{"formula": "PdPtSi2", "sg": "Pmn21, No. 31", "case": "2 + 2 superlattice", "xc": "PBEsol", "average distance from Pt to its 10 nearest neighbors [Å]": 2.663}